[r2SCAN+rVV10] low-cristobalite SiO2(101) carrying 4.9 single (Q³) SiOH groups per 100 Å², reaction O-SiH(NMe2)2* + H2O → O-Si(NMe2)2(OH)* + H2 (co-reactant's ligand exchange; following O-H* + SiH(NMe2)3 → O-SiH(NMe2)2* + HNMe2; the grafted Si is bonded to one O of the surface), simulation box cross-sectional area: 1.63 nm2: ΔE_ZPE for the forward barrier from the adsorbed state = -0.12 eV, ΔZPE (separated reactants → transition state) = -0.01 eV, ΔZPE of adsorption prior to reaction = 0.11 eV, ΔE_ZPE of reaction, separated products minus separated reactants = -0.14 eV
[RPBE on rescaled r2SCAN geometries] purple plague (AuAl2) (space group No. 225), freestanding [110]-oriented nanowire, 0.77 nm in diameter,, longitudinal transport at 300 K, one 11-atom Al7Au4 unit per period (remark: not checked against measurements): ballistic Landauer conductance at μ − E_F = -0.2 eV = 4.03 G₀, ballistic Landauer conductance at μ − E_F = -0.1 eV = 5.01 G₀, ballistic Landauer conductance at μ − E_F = +0.1 eV = 4.92 G₀, ballistic Landauer conductance at μ − E_F = +0.2 eV = 6.89 G₀
[r2SCAN-D4/SMD//B3LYP-D4 with no outer waters] aqueous conversion of [CeF3(H2O)4] (distorted pentagonal bipyramidal, doublet) to [CeF3(H2O)2] (trigonal bipyramidal, doublet), balanced with H2O(l) (remark: not checked against measurements; Ce's f orbital was held fixed, which can move it by several kJ/mol): change in standard Gibbs free energy at 25 °C = -2.1 kJ mol⁻¹
[r2SCAN with a full core hole] non-crystalline Ga2O3, O atom (neighbours Ga at 1.84 Å (which has 4 O), Ga at 1.85 Å (4 O), Ga at 2.13 Å (5 O)), melt-quench model no. 7, without defects, 1 eV smearing, energy calibration from the experimental ZnO peak position (remark: such values missed their lab check; a learned potential made the glass): O K-edge absorption threshold (taken at a cross-section of 0.25 Mb) = 532.59 eV, O K-edge XAS centroid (528–548 eV) = 538.80 eV, energy of the 1st of 3 peaks in the oxygen K-edge X-ray absorption spectrum = 534.3 eV, O K-edge XAS peak position (peak 2 of 3) = 538.3 eV, photon energy at the 3rd of 3 O K-edge absorption maxima = 543.7 eV
[r²SCAN] CuAu-I ordered InGaAs2 (space group P-4m2), Sb on Ga's site, net spin 0 μB at charge +2 and 1 μB at charge +1 (remark: such values missed their lab check): energy released on relaxing charge state +2 from the equilibrium geometry of charge state +1 to its own = 0.17 eV, Huang–Rhys factor for lattice relaxation after the charge-state change +1 → +2, evaluated in charge state +2 = 11, energy of the effective phonon mode at charge +2, 1D configuration coordinate for the +2/+1 transition = 15 meV, energy released on relaxing charge state +1 from the equilibrium geometry of charge state +2 to its own = 0.16 eV, Huang–Rhys factor for lattice relaxation after the charge-state change +2 → +1, evaluated in charge state +1 = 11, energy of the effective phonon mode at charge +1, 1D configuration coordinate for the +2/+1 transition = 14 meV
[LAK on r2SCAN geometries] amorphous indium-gallium oxide (1:1 In:Ga), O atom (bonded to 3 In and 1 Ga; to 2 In and 1 Ga without the defect; 2.74 Å from the defect) at an O vacancy holding two H (charge 0; as two H on metals; the missing O was bonded to 3 Ga; nearest metals Ga at 1.6 Å, Ga at 2.1 Å, Ga at 2.4 Å, In at 3.3 Å and Ga at 3.4 Å) (remark: such values missed their lab check; a learned potential made the glass; includes a lasting rearrangement of the glass): C_Q(¹⁷O) = 2.79 MHz
[harmonic transition-state theory on r2SCAN+rVV10//rev-vdW-DF2] BH3* → BH2* + H* on acac-precovered Mo(110) (2.3 acac/nm²), 1.75 nm² cell, acac: acetylacetonate (remark: the same calculation in rev-vdW-DF2 missed its lab check on clean surfaces' barriers; the layer has a lower arrangement that the search missed; the barrier may be too high, as the path starts above the reactants' lowest state): log10(k_f/s⁻¹) at 200 °C = 10.3, log10(k_f/s⁻¹) at 300 °C = 10.9, log10(k_f/s⁻¹) at 400 °C = 11.3
[DD-r2SCAN] monoclinic hafnium oxide (space group No. 14), defect pair of a Sr atom occupying a Hf lattice site and the Cu interstitial, most stable configuration of each charge state (remark: not checked against measurements): relaxation volume in charge state -1 with the Fermi level at the valence band maximum = 17.3 Å3, relaxation volume in charge state -1 with the Fermi level at the conduction band minimum = 16.1 Å3, gradient of formation energy against tensile biaxial strain, (001) plane, charge -1, p-type limit (E_F at VBM) = -413 meV/%, ∂E_form/∂ε for [100] uniaxial loading with free lateral relaxation, tensile strain positive, charge -1, Fermi energy at the VBM = -155 meV/%
[r2SCAN+rVV10] a rearranged form of fluorinated rutile TiO2(110), with terminal F and bridging F, after replacing 5.2 O per nm² by 2 F each, 1.15 nm² cell (remark: a rebuilt layer, which a real surface needn't reach; sensitive to the slab's thickness): mean Bader charge of added F bonded to 1 Ti = -0.57 e, mean F-Ti bond distance for added F coordinated to 1 Ti = 1.745 Å
[r²SCAN] La on Ru's site in amorphous Ru37Ta37N26, mean over sites (remark: not checked against measurements; a learned potential made the glass; some hops differ from the host atom's; only 1 site gave a value; sites were chosen for an easy hop of the host's atom): attractive interaction energy with a neighbouring Ru vacancy (negative if repulsive) = 0.66 eV
[r2SCAN+rVV10] hydroxylated α-Al2O3(0001) slab bearing 15.3 bridging OH per square nanometer of surface, band of the symmetric N-C stretch of CH3 bonded to N (mixed with the bend of OH bonded to two Al; rock of CH3 bonded to N; one mode per cell) at the reacting site after the step O-H* + SiMe2(NMe2)2 → O-SiMe2(NMe2)* + HNMe2, computational cell 1.4 nm² in area (remark: such values missed their lab check in r2SCAN+rVV10; the product may have lower forms): harmonic vibrational frequency = 980 cm-1
[ωB97M-V/SMD//B3LYP-D4] Si(NHSiH3)2(NH2)-NH2 + H3PO4 reaction in water (Si–N bond breaking, silicon nitride cluster model), with 3 extra explicit water molecules and 1 M etchant, via an associative route (remark: this method missed its lab check; the change with temperature is unreliable; rough, as its top isn't a saddle; ωB97M-V's Si-N barriers are far below those from measured etch rates): Gibbs free energy of activation ΔG‡ at 80 °C for the greatest climb from the reactants or any previously reached minimum = 24.9 kJ mol⁻¹, log10 of the reaction rate per bond in 1/s from the Eyring equation at 80 °C with 1 M etchant = 9.2, log10 of the reaction rate per bond in 1/s from the Eyring equation at 160 °C with 1 M etchant = 7.8
[r2SCAN ΔSCF on r2SCAN+rVV10 geometries] clean β-Si3N4(10-10) slab, C atom (bonded to H and 2 C; one of 5 alike) of intact adsorbed aniline, adsorption density 0.76 nm⁻² (remark: not checked against measurements; at best metastable, as a reacted form is lower; a bond of the surface opens): initial-state part of the C 1s shift (relative to C bonded to H and 2 C in gaseous aniline, a mean over 5 such atoms) = 2.77 eV
[RPBE on r2SCAN geometries] HfN (space group Fm-3m), Be migration by the vacancy mechanism, on Hf's site, paired with a vacancy of Hf, rich limits set by the pure elements or spontaneous vacancies, ignoring other compounds (remark: the same calculation in r2SCAN missed its lab check; diffusion in real samples may be far faster): activation energy for diffusion including vacancy formation in the hafnium-rich limit = 3.65 eV, activation energy for diffusion including vacancy formation in the nitrogen-rich limit = 2.88 eV
[PBEsol on r2SCAN geometries] interstitial rhodium impurity in amorphous hydrogenated carbon (a-C:H, 36% H), mean over the most stable site of each cell (remark: not checked against measurements; the glass is a bond-switching model; charge or spin leaves the guest in some cells; inside a band): (+/0) thermodynamic transition level above the valence band edge = -0.02 eV
[r²SCAN] gallium aluminum phosphide GaAl3P4 (space group No. 215), Ta interstitial, atomically ordered alloy: nearest-neighbor Ta-Ga distance (charge state +3) = 2.63 Å, nearest-neighbor Ta-Ga distance (charge state +2) = 2.58 Å, nearest-neighbor Ta-Ga distance (charge state +1) = 2.49 Å, nearest-neighbor Ta-Ga distance (charge state 0) = 2.48 Å, nearest-neighbor Ta-Ga distance (charge state -1) = 2.47 Å
[rev-vdW-DF2] clean Ni(111) single-crystal surface, ordered monolayer of the alkyne C20H38 (R-C≡CH → RCC* + ½ H2, R = octadecyl), packing density 5.5 molecules/nm², 2 per supercell (remark: not checked against measurements): average reaction energy per adsorbate (uncoated surface and gas as reference, negative = favourable) = -3.29 eV, grafting energy per unit area from the vapour onto the ungrafted surface (negative = favourable) = -18.1 eV/nm², Φ_bare = 5.36 eV
[rev-vdW-DF2] F atom transfer from adsorbed Al(C2H5)2F to the Al-terminated NiAl(100) surface, leaving Al(C2H5)2* (remark: this method puts whole depositions too far uphill): reaction energy with each species adsorbed separately = -0.11 eV
[optB88-vdW//rev-vdW-DF2] SiFN(CH3)2* dissociation to SiN(CH3)2* + F* on the Ti5Si3(0001) surface exposing both Si and Ti (remark: the same calculation in rev-vdW-DF2 missed its lab check; the program warned about an electronic state; the barrier may be too low, as DFT didn't follow the whole path): forward activation barrier from the adsorbed reactant = 0.30 eV
[PW6B95-D3(BJ)//ωB97X-D3(BJ)] gas-phase ligand-exchange reaction ZrH2Cl2 + BH3 → ZrH3Cl + BH2Cl (remark: not checked against measurements): Δ_rH(298 K) = 118.8 kJ mol⁻¹
[optB86b-vdW on r2SCAN geometries] intermetallic RuTi (space group No. 221), Be diffusion by exchange with a vacancy, substitutional on the Ru site, paired with V_Ru (remark: the same calculation in r2SCAN missed its lab check; a structure wasn't relaxed in its final electronic state; an upper bound): activation energy for diffusion with a frozen-in vacancy concentration = 3.76 eV
[HSE06 on r2SCAN geometries] non-crystalline In–Ga–Zn oxide with [In]:[Ga]:[Zn] = 3:2:1, Ga atom (neighbours O at 1.82, 1.88 and 1.94 Å; H at 1.51 Å; nearest metal Zn at 2.76 Å; 1.51 Å from the defect) at an O vacancy holding two H (charge 0; as two H on metals; the missing O was bonded to 1 In and 2 Ga; nearest metals Ga at 2.1 Å, In at 2.1 Å, Ga at 2.4 Å, Ga at 3.2 Å and In at 3.7 Å) (remark: such values missed their lab check; a learned potential made the glass): C_Q (e²qQ/h) of ⁷¹Ga = -38.8 MHz, EFG asymmetry parameter η = 0.74
[r2SCAN+rVV10] layered hexagonal AlN co-doped with 16.7 cat% Zn and 16.7 cat% Si, held flat, in-plane lattice fixed to that of wurtzite (0001) at +3% biaxial strain, one Al32Zn8Si8N48 special quasirandom structure (remark: not checked against measurements): total energy relative to the wurtzite-structure film = 320.6 meV per formula unit
[transition-state theory with Eckart tunneling on PW6B95-D3(BJ)//ωB97X-D3(BJ)] O-atom transfer RuCl2(CO)2(g) + N2O(g) → RuOCl2(CO)2(g) + N2(g) (remark: the same calculation in ωB97M-V missed its lab check on rates; a far lower saddle may exist): log₁₀[k_∞(100 °C)/(cm³ molec⁻¹ s⁻¹)] = -27.4, log₁₀[k_∞(200 °C)/(cm³ molec⁻¹ s⁻¹)] = -24.3, log₁₀[k_∞(300 °C)/(cm³ molec⁻¹ s⁻¹)] = -22.3, log₁₀[k_∞(400 °C)/(cm³ molec⁻¹ s⁻¹)] = -20.9
[HSE06 on r2SCAN geometries] amorphous indium-zinc oxide (2:1 In:Zn), Zn atom (bonded to 4 O at 1.87 to 2.19 Å), quenched sample no. 3, free of defects (remark: such values missed their lab check; a learned potential made the glass): C_Q(⁶⁷Zn) = 35.5 MHz
[r²SCAN] antipolar orthorhombic (Pbca) Hf0.5Zr0.5O2 with Ba on 3.12% of the cation sites and compensating vacancies on 1.56% of the O sites, clamped to the polar phase's (111) plane at +3% biaxial strain, in its own lowest orientation, one quasi-random Zr16Hf15BaO63 cell (remark: not checked against measurements): relative energy with respect to the ferroelectric Pca2_1 film = 6.2 meV per formula unit
[r2SCAN+rVV10 with HSE06 band edges] rhombohedral antimony telluride (space group No. 166), Mn atom occupying a Sb lattice site, each chemical potential set to the energy per atom of the pure element (remark: an unsure finite-size correction; not checked against measurements): E_form (E_F at midgap) = -1.04 eV, most stable charge state with the Fermi level at midgap = -1 e
[PBEsol] non-crystalline Ir65Ti35, melt-and-quench method (remark: a learned potential made the glass): density (ρ) = 15.7 g cm⁻³
[RPBE//rev-vdW-DF2] MoO2Cl2* → MoO2Cl* + Cl* on I-precovered, Si-terminated tetragonal MoSi2(112) (5.6 I/nm²), slab area 1.24 × 10⁻¹⁴ cm² per cell (remark: the surface itself rearranges; the layer rearranges into a higher form than its reference, and a lower one may exist; the search may have missed a lower arrangement of the layer; only an estimate, as no saddle converged; further bonds break past the saddle; the reactant is unbound in this method, so this means little): forward activation barrier from the adsorbed reactant = 0.50 eV
[optB88-vdW on rev-vdW-DF2 geometries] clean Nb(110) single-crystal surface, ordered monolayer of the carboxylic acid C7H6O2 (R-COOH → RCOO* + ½ H2, R = phenyl), packing density 5.21 molecules/nm², 2 per supercell (remark: not checked against measurements; a carboxylate has bent over, and binds through its carbon too): average reaction energy per adsorbate (uncoated surface and gas as reference, negative = favourable) = -3.17 eV
[PW6B95-D3(BJ)//ωB97X-D3(BJ)] insertion reaction SiHCl3 + GeH2 → GeH3SiCl3 in the gas phase: Δ_rH(298 K) = -173.5 kJ mol⁻¹
[r²SCAN] amorphous gallium-zinc oxide (1:5 Ga:Zn), O atom (bonded to 1 Ga and 3 Zn; 2.64 Å from the defect) at an O vacancy (charge +2; the missing O was bonded to 4 Zn; nearest metals Zn at 2.1 Å, Zn at 2.4 Å, Zn at 2.5 Å, Zn at 2.5 Å and Zn at 3.0 Å) (remark: not checked against measurements; a learned potential made the glass; without the cell's charged background, about 0.2 eV higher per unit of positive charge; with the core hole its sign may differ): ΔE_B(O 1s, initial state) with respect to the pristine-film O average = 0.53 eV, initial-state ΔBE(O 1s) vs. the same atom without the defect = 0.66 eV